Simulation summary

According to WC, CoNi₂Sn₆ (P-3m1) has a DOS within ~0.2 eV of EF of 0.460 states/eV per atom.

At the r2SCAN meta-GGA level, ordered Ta₀.₂₅Nb₀.₇₅N (Pm) (-0.5% uniaxial strain parallel to [010]) shows a DOS within ~0.2 eV of EF of 0.272 states/eV per atom.

At the DFT (PBE) level, Cu3Au-type Ni₃Pt (+2.25% biaxial strain in (001), no Poisson relaxation) shows a DOS within ~0.2 eV of EF of 1.685 states/eV per atom, an average electron speed at the Fermi level of 2.439 10⁵ m/s, a DOS spin polarization near EF of -71.44 %, a maximum atom-resolved spin moment of 0.749 μB, an energy relative to the unstrained structure of 15.81 meV atom⁻¹ and a mean in-plane stress σ∥ (positive = tensile) of 8.908 GPa.

According to DFT (PBE), SrZn₂Ge₂ (I4/mmm) has a DOS within ~0.2 eV of EF of 0.226 states/eV per atom.

According to DFT (PBE), Mn2STe (P21/m) (remark: doubtful) has a DOS within ~0.2 eV of EF of 0.092 states/eV per atom.

At the DFT-LDA level, TiSeTe (P3m1) shows a DOS within ~0.2 eV of EF of 0.432 states/eV per atom and an average electron speed at the Fermi level of 3.815 10⁵ m/s.

According to rSCAN, TaVS5 (I4mm) (at 4 GPa) has a DOS within ~0.2 eV of EF of 0.491 states/eV per atom.

At the vdW-DF2 level, iron(II) chloride (FeCl₂) (R-3m) (+1.5% biaxial strain in (0001), no Poisson relaxation) shows a DOS within ~0.2 eV of EF of 1.183 states/eV per atom, an average electron speed at the Fermi level of 0.974 10⁵ m/s, a DOS spin polarization near EF of -100 % and a maximum atom-resolved spin moment of 3.573 μB. As measured, unstrained FeCl2 (hexagonal, R-3m) has an ordered moment of 4.4 μB (for Fe, neutron diffraction).

According to DFT (PBEsol), NbWSi₂ (Pmmm) (at a pressure of 3 GPa) has a DOS within ~0.2 eV of EF of 0.558 states/eV per atom and an average electron speed at the Fermi level of 6.456 10⁵ m/s.

At the PBE+D3 level, Rb₂Sn₂H₅Br (P4/mmm) (remark: doubtful) shows a DOS within ~0.2 eV of EF of 0.063 states/eV per atom.

According to DFT (PBEsol), CsCl-type ruthenium monoaluminide (under biaxial strain of -1.5% in the (001) plane) has a DOS within ~0.2 eV of EF of 0.750 states/eV per atom, an average electron speed at the Fermi level of 5.788 10⁵ m/s, an energy relative to the unstrained structure of 6.875 meV atom⁻¹ and a mean in-plane stress σ∥ (positive = tensile) of -5.506 GPa.

At the DFT (PBEsol) level, Fe₄C (Pm-3m) (fixed Fe₄N cell) shows a DOS within ~0.2 eV of EF of 1.022 states/eV per atom, a DOS spin polarization near EF of -70.58 % and a maximum atom-resolved spin moment of 3.004 μB.

At the DFT (PBEsol) level, IrPt₃Si₄ (Pm) (fixed IrNi₃Si₄ cell) shows a DOS within ~0.2 eV of EF of 0.184 states/eV per atom.

According to LAK, tin triphosphide (SnP₃) (R-3m) has a DOS within ~0.2 eV of EF of 0.205 states/eV per atom.

According to DFT (PBE), CoPtCu (P3m1) (+0.8% biaxial strain in the (0001) plane) has a DOS within ~0.2 eV of EF of 0.952 states/eV per atom, an average electron speed at the Fermi level of 3.590 10⁵ m/s, a DOS spin polarization near EF of -63.25 % and a maximum atom-resolved spin moment of 1.755 μB.

According to DFT (PBEsol), Nb₂CN (R-3m) (under biaxial strain of +1% in the (10-10) plane) has a DOS within ~0.2 eV of EF of 0.315 states/eV per atom, an average electron speed at the Fermi level of 7.172 10⁵ m/s, an energy relative to the unstrained structure of 3.779 meV atom⁻¹ and a mean in-plane stress σ∥ (positive = tensile) of 5.809 GPa.